{"formula": "rock-salt AgCl", "sg": "Fm-3m", "case": "+1.5% uniaxial strain along [001]", "xc": "r2SCAN+D4", "energy difference ΔE with respect to the unstrained lattice [meV atom⁻¹]": 0.652, "σ (uniaxial, tension positive) [GPa]": 0.658}
{"formula": "V6PtPd intermetallic", "sg": "P4/mmm", "case": "+1% equibiaxial strain in (001), other strain components zero", "xc": "MACE-MPA-0 (machine-learned potential)", "energy difference ΔE with respect to the unstrained lattice [meV atom⁻¹]": 3.488, "mean in-plane stress σ∥ (positive = tensile) [GPa]": 3.953}
{"formula": "In4P3As", "sg": "R-3m", "case": "-1.6% (10-10) biaxial strain", "xc": "MACE-MPA-0 (machine-learned potential)", "energy difference ΔE with respect to the unstrained lattice [meV atom⁻¹]": 4.189, "mean in-plane stress σ∥ (positive = tensile) [GPa]": -1.978}
{"formula": "lanthanum aluminum hydride (LaAlH6)", "sg": "R-3m", "case": "+1% (0001) biaxial strain", "xc": "MACE-MPA-0+D3(BJ) (machine-learned potential)", "energy difference ΔE with respect to the unstrained lattice [meV atom⁻¹]": 0.889, "mean in-plane stress σ∥ (positive = tensile) [GPa]": 1.470}
{"formula": "CoNi2Cu intermetallic", "sg": "C2/m", "case": "-1% (001) biaxial strain", "xc": "EAM (force field)", "energy difference ΔE with respect to the unstrained lattice [meV atom⁻¹]": 1.825, "mean in-plane stress σ∥ (positive = tensile) [GPa]": -2.662}
{"formula": "zinc cadmium tungsten nitride (ZnCd2WN4)", "sg": "Pc", "case": "-0.75% (001) biaxial strain", "xc": "SevenNet-0 (machine-learned potential)", "energy difference ΔE with respect to the unstrained lattice [meV atom⁻¹]": 0.631, "mean in-plane stress σ∥ (positive = tensile) [GPa]": -0.919}
{"formula": "Al2AsP", "sg": "P3m1", "case": "-1.5% (10-10) biaxial strain", "xc": "SevenNet-0 (machine-learned potential)", "energy difference ΔE with respect to the unstrained lattice [meV atom⁻¹]": 4.283, "mean in-plane stress σ∥ (positive = tensile) [GPa]": -2.064}
{"formula": "lead zirconate titanate 50/50", "sg": "P4mm", "case": "-1.2% (001) biaxial strain", "xc": "LDA", "energy difference ΔE with respect to the unstrained lattice [meV atom⁻¹]": 2.395, "mean in-plane stress σ∥ (positive = tensile) [GPa]": -2.289}
{"formula": "mercury zinc selenide (Hg3Zn5Se8)", "sg": "Pm", "case": "+2% (001) biaxial strain", "xc": "PBE", "energy difference ΔE with respect to the unstrained lattice [meV atom⁻¹]": 5.634, "mean in-plane stress σ∥ (positive = tensile) [GPa]": 1.736}
{"formula": "orthorhombic perovskite barium metatitanate", "case": "-0.75% uniaxial deformation along [001]", "xc": "PET-OMat-S+D3(BJ) (machine-learned potential)", "energy difference ΔE with respect to the unstrained lattice [meV atom⁻¹]": 0.370, "σ (uniaxial, tension positive) [GPa]": -1.250}
{"formula": "Ge2Si3", "sg": "Imm2", "case": "+1% uniaxial deformation along [001]", "xc": "Tersoff (force field)", "energy difference ΔE with respect to the unstrained lattice [meV atom⁻¹]": 0.680, "σ (uniaxial, tension positive) [GPa]": 1.037}
{"formula": "Ga2PAs", "sg": "Pmn2_1", "case": "+1.6% uniaxial deformation along [010]", "xc": "GFN1-xTB (tight binding)", "energy difference ΔE with respect to the unstrained lattice [meV atom⁻¹]": 1.555, "σ (uniaxial, tension positive) [GPa]": 1.351}